First-principles data

NaLi2MgF5 (Cmcm)
functional: DFT (r2SCAN)
density: 2.87 g/cm³
cohesive energy: 4.45 eV/atom

RbNbS2 (P63/mmc)
functional: DFT (r2SCAN)
density: 4.74 g/cm³
energy above competing phases: 61 meV/atom
cohesive energy: 4.61 eV/atom